Computed values

Al4W9Ti3 in C2, #5, (001) in-plane biaxial strain of -0.8% / DFT-PBE / maximum distance from Ti to its first-shell neighbors 3.123 Å / strain perpendicular to the (001) plane 0.447 %
HfSSe in P-3m1, #164 / GW (G0W0 from PBE) / calculated smallest direct gap 2.492 eV
Nb3Ta2P5 in Immm, #71 / MACE-MPA-0 (machine-learned potential) / mean atomic volume 16.0 A^3/atom
PdCuSn8 in C222 / DFT-PBE / electronic density of states near the Fermi level (within about 0.2 eV) 0.426 states/eV per atom
Sn2AlLiSb4 in I-4, #82, under an applied pressure of 3 GPa / PET-OMat-S (machine-learned potential) / mean atomic volume 30.8 A^3/atom
BC2N in Pmm2 / PET-OMat-S (machine-learned potential) / mean atomic volume 5.9 A^3/atom
Ti3ZrSi8 in Pmm2, #25 / RPBE / electronic density of states near the Fermi level (within about 0.4 eV) 0.289 states/eV per atom
NiIr2PtSi4 in Pm, #6 / DFT-r2SCAN / mean atomic volume 14.0 A^3/atom
Cd6Mg2S3Se5 in Cm, #8 / DFT-PBE / mean atomic volume 27.6 A^3/atom
Hf2Se3S, sheet / PBE0@PBE / conduction band minimum below the vacuum level 4.40 eV
Ti4CaSrBa2O12 in I4/mmm, #139, (110) in-plane biaxial strain of +2% / r2SCAN+rVV10 / strain energy Es 10.35 meV per atom / half-trace of the in-plane stress tensor (compression negative) 6.595 GPa
CO2 in P3221, #154 / HSE06@PBE / calculated smallest direct gap 8.652 eV